Calculations on the (131) surface of CaMg5Se6 [C2/m] (ending in CaMg5Se5 over Se) with r2SCAN meta-GGA yield a mean in-plane tensile surface stress of 1.4 N/m.

Calculations on the (010) surface plane of orthorhombic C₂H₇N₄NaO₂ [Pnma] (terminated by 2 H over O and H) with r2SCAN+rVV10 yield a mean in-plane tensile surface stress of 0.2 N/m.

With r2SCAN meta-GGA, we obtain for the (10-10) surface plane of trigonal Yb₂O₂CN₂ [P-3m1] (terminated by a half layer of CN₂ over YbO) a mean in-plane tensile surface stress of 0.0 N/m.

Calculations on the (100) surface plane of monoclinic In₂CaBa₂P₄ [C2/m] (terminated by P over In) with r2SCAN+rVV10 yield a mean in-plane tensile surface stress of 0.1 N/m.

With r2SCAN meta-GGA, we obtain for the (010) surface plane of alpha-UNa₂O₄ (terminated by NaO over O) a mean in-plane tensile surface stress of -0.2 N/m.

With r2SCAN meta-GGA, we obtain for the (111) surface plane of cubic AlGaCo₂ [Fm-3m] (terminated by a half layer of Al over Co) a mean in-plane tensile surface stress of 1.5 N/m.

Calculations on the (001) surface plane of tetragonal YbCs₂Cl₄ [I4/mmm] (terminated by Cl over Cs) with r2SCAN+rVV10 (remark: The ionisation energy lies outside the usual range, so it may be wrong) yield a mean in-plane tensile surface stress of 0.1 N/m.

With r2SCAN meta-GGA, we obtain for the (20-1) surface plane of monoclinic Ta₅HfC₄ [C2/m] (terminated by a half layer of Ta over 2 C) a mean in-plane tensile surface stress of 3.6 N/m.

With r2SCAN meta-GGA, we obtain for the (10-10) surface plane of hexagonal Ga₂FeZr₆ [P-62m] (terminated by Zr over Ga) a mean in-plane tensile surface stress of -0.4 N/m.

With r2SCAN meta-GGA, we obtain for the (131) surface of HoNiGe2 [Cmcm] (ending in Ni over Ge) a mean in-plane tensile surface stress of 1.7 N/m.

With r2SCAN+rVV10, we obtain for the (10-11) surface plane of rhombohedral In₃Bi₃S₈ [R-3m] (terminated by a half layer of Bi over In) a mean in-plane tensile surface stress of 1.0 N/m.

With r2SCAN meta-GGA, we obtain for the (001) surface plane of tetragonal RhNiAs [P4/nmm] (terminated by Rh over As) a mean in-plane tensile surface stress of 2.8 N/m.

Calculations on the (10-12) surface plane of AlZr₃C₂ MAX phase (terminated by a half layer of Al₂C₂ over Zr) with r2SCAN meta-GGA yield a mean in-plane tensile surface stress of 0.3 N/m.

Calculations on the (001) surface plane of orthorhombic Co₃YP₂ [Pmmn] (terminated by Y over 2 Co) with r2SCAN meta-GGA yield a mean in-plane tensile surface stress of -0.4 N/m.

With r2SCAN meta-GGA, we obtain for the (10-11) surface plane of trigonal Mn₂CaAs₂ [P-3m1] (terminated by Mn over As) a mean in-plane tensile surface stress of 0.3 N/m.

With r2SCAN+rVV10, we obtain for the (0001) surface plane of hexagonal PdBaTe [P6₃/mmc] (terminated by a half layer of Ba over PdTe) (remark: The ionisation energy lies outside the usual range, so it may be wrong) a mean in-plane tensile surface stress of 0.2 N/m.

Calculations on the (10-10) surface plane of hexagonal Al₃Ni₂Y [P6/mmm] (terminated by a half layer of Al over Ni) with r2SCAN meta-GGA yield a mean in-plane tensile surface stress of 1.2 N/m.

Calculations on the (111) surface plane of cubic antiperovskite CuMn₃N (terminated by a half layer of N over Mn₃Cu) with r2SCAN meta-GGA yield a mean in-plane tensile surface stress of 0.3 N/m.

With r2SCAN meta-GGA, we obtain for the (100) surface plane of Rh₂Lu Laves phase (terminated by a half layer of Lu over 2 Rh) a mean in-plane tensile surface stress of 1.5 N/m.

With r2SCAN meta-GGA, we obtain for the (10-11) surface of Y5Tl3 [P63/mcm] (ending in Y over YTl) a mean in-plane tensile surface stress of 0.3 N/m.

With r2SCAN meta-GGA, we obtain for the (100) surface plane of orthorhombic IrRuO₄ [Cmmm] (terminated by O over RuIrO₂) a mean in-plane tensile surface stress of 0.4 N/m.

Calculations on the (11-20) surface plane of rhombohedral RuGaF₆ [R-3] (terminated by 2 F over F) with r2SCAN meta-GGA yield a mean in-plane tensile surface stress of 0.1 N/m.

Calculations on the (10-11) surface plane of rhombohedral Bi₁₀Se₃ [R-3m] (terminated by Se over Bi and Bi) with r2SCAN+rVV10 yield a mean in-plane tensile surface stress of 0.7 N/m.

Calculations on the (001) surface of beta-MoB [Cmcm] (ending in MoB over MoB) with r2SCAN meta-GGA yield a mean in-plane tensile surface stress of 3.6 N/m.

Calculations on the (10-17) surface of As2Se2S [R-3m] (ending in Se over As) with r2SCAN+rVV10 yield a mean in-plane tensile surface stress of 0.1 N/m.

Calculations on the (010) surface plane of monoclinic Rh₂RuCoLa₈ [P2/m] (terminated by a half layer of La₂Co over La₂Rh) with r2SCAN meta-GGA yield a mean in-plane tensile surface stress of 0.5 N/m.

With r2SCAN meta-GGA, we obtain for the (110) surface plane of tetragonal Mo₃Si₄ [I4/mmm] (terminated by Mo₃Si₄ over Mo₃Si₄) a mean in-plane tensile surface stress of 3.2 N/m.

Calculations on the (10-11) surface of Y4Rh9Ge5 [R-3m] (ending in half a plane of Rh over Y, Rh and Y) with r2SCAN meta-GGA yield a mean in-plane tensile surface stress of 1.5 N/m.

With r2SCAN meta-GGA, we obtain for the (110) surface plane of cubic InMn₃C [Pm-3m] (terminated by a half layer of Mn over MnInC) a mean in-plane tensile surface stress of 1.1 N/m.

With r2SCAN meta-GGA, we obtain for the (100) surface plane of tetragonal Ba₃GeO₅ [I4/mcm] (terminated by Ba over 2 O) a mean in-plane tensile surface stress of 0.4 N/m.

Calculations on the (001) surface of TaNbO4 [C2/m] (ending in O over Ta) with r2SCAN meta-GGA yield a mean in-plane tensile surface stress of 0.5 N/m.

With r2SCAN meta-GGA, we obtain for the (100) surface plane of C15 Pd₂Sr (terminated by a half layer of Sr over 2 Pd) a mean in-plane tensile surface stress of 1.1 N/m.